DFT results

Compound, Symmetry, Case, Functional, Remark, Result
GeSi2N4, Cc, "[010] axis strained by +1%, remaining dimensions unchanged", GFN1-xTB (tight binding), doubtful, hole effective mass (harmonic mean over directions) 2.799 m_e
GeSnBr2I2, R3m, -, rev-vdW-DF2, doubtful, hole effective mass (harmonic mean over directions) 2.061 m_e
PtSe2, -, sheet, PBE, doubtful, hole effective mass (harmonic mean over directions) 8.864 m_e
B4PAsSb2, Pm, -, LDA, -, hole effective mass (harmonic mean over directions) 0.255 m_e
YSeH, P-6m2, -, revPBE, -, hole effective mass (harmonic mean over directions) 0.226 m_e
ZrHfSn2O6, R3m, at p = 6 GPa, PBE, -, hole effective mass (harmonic mean over directions) 0.812 m_e
MoHfNa2O6, R3, -, LDA (VWN), doubtful, hole effective mass (harmonic mean over directions) 4.319 m_e
wurtzite MgO, P63mc, -, PBEsol, -, hole effective mass (harmonic mean over directions) 0.979 m_e
Al2YScO6, P-3m1, "(0001) biaxial strain, ε = -2%", GLLB-SC, -, hole effective mass (harmonic mean over directions) 1.422 m_e
Co4CdCaO8, F-43m, -, PBE, doubtful, hole effective mass (harmonic mean over directions) 5.958 m_e
SnTiBa2O6, P4/mmm, "ε_[100] = +0.75%, uniaxial", PBEsol, doubtful, hole effective mass (harmonic mean over directions) 1.091 m_e
PbAl2SnO6, Imm2, -, PBE, -, hole effective mass (harmonic mean over directions) 1.694 m_e
Si3TiO8, P-43m, -, PBEsol, -, hole effective mass (harmonic mean over directions) 2.378 m_e
AlInSc2O6, P-6m2, at p = 16 GPa, r2SCAN, doubtful, hole effective mass (harmonic mean over directions) 1.859 m_e
SrCaHfZrO6, F-43m, at 12 GPa, r²SCAN+rVV10, doubtful, hole effective mass (harmonic mean over directions) 1.209 m_e
ordered Sn0.5Ge0.5O2, P-421m, -, PBEsol, -, hole effective mass (harmonic mean over directions) 1.426 m_e; G_VRH 105.1 GPa; VRH Young's modulus 269.3 GPa; single-crystal elastic constant C11 253.6 GPa; single-crystal elastic constant C12 162.6 GPa